Simulation summary

formula  case  method  remark  result
In-Ga-Zn oxide (amorphous, 4:1:1 metal atomic ratio)  O atom (bonded to 4 In at 2.15 to 2.18 Å), quenched structure 4, no defects  r²SCAN  such values missed their lab check; a learned potential made the glass  C_Q (e²qQ/h) of ¹⁷O 2.50 MHz; η (EFG) 0.05
aqueous cleavage of the Si-Si bond of Si(SiH3)(PH2)(OH)-SiH3 (a cluster model of silicon with phosphorus) by HF2⁻  1 M etchant, 3 more waters treated explicitly, associative channel  LC-ωPBE-D3(BJ)/SMD//B3LYP-D4  this method missed its lab check  complexation free energy at 25 °C (reactant complex minus separated reactants) 22.3 kJ/mol; Gibbs activation energy ΔG‡ of TS1 measured from the separate reactants (2 H transfers with formation of the Si-F bond, 25 °C) 57.1 kJ/mol; ΔG of the adduct intermediate with respect to the separate reactants at 25 °C 46.8 kJ/mol; ΔG‡ of TS2 for Si–Si scission with 3 H transfers at 25 °C, measured from the separated reactants 96.8 kJ/mol; free energy of the product complex with respect to the isolated reactants at 25 °C -78.8 kJ/mol
the aqueous cleavage of the Si-O bond of SiH(SiH3)2-OH (a cluster model of silicon) by HF with H3O⁺  3 further explicit waters, etchant at 1 mol/L, its parts already together, associative path  ωB97M-V/SMD//B3LYP-D4  this method missed its lab check  effective activation Gibbs energy at 25 °C (maximum rise above the lowest preceding minimum, reactants included) 43.1 kJ/mol; per-bond log10 TST rate (rate in s⁻¹) for 1 M preassociated etchant at T = 25 °C 5.2
amorphous Al2O3/amorphous InGaZnO4 heterostructure  O atom (bonded to 3 Al at 1.77 to 1.82 Å; 1.4 Å into the amorphous Al2O3 from the interface) in a stack  r2SCAN ΔSCF on HSE06 geometries  atoms' shifts narrowly missed their lab check; one small model of the interface; the band offset between the layers probably has the wrong sign  O 1s core-electron binding energy shift (ΔCEBE), with the a-InGaZnO4 interior average set to zero 1.30 eV